Simulation summary

r²SCAN predicts that ZrPdZn2 (Cmcm) has a real part of the relative permittivity at 633 nm of -1.1 and an imaginary dielectric function ε_2(633 nm) of 20.
r²SCAN gives Mg₈Ga₂Si (C2/m) a calculated band gap E_g of 0.00 eV.
r²SCAN gives Ti₅Rh₆Cu (Immm) a ΔE_f of -0.76 eV per atom.
r²SCAN+U gives MgAlVO₄ (Imma) a mean Bader effective charge Q_B of Mg of 1.75 e, a mean Bader effective charge Q_B of Al of 2.56 e, a mean Bader effective charge Q_B of V of 1.93 e and a mean Bader effective charge Q_B of O of -1.56 e.